First-principles data

According to DFT-r2SCAN, the (001) facet of Sc2AlSi (No. 38) has a specific surface energy of 1.08 J m-2.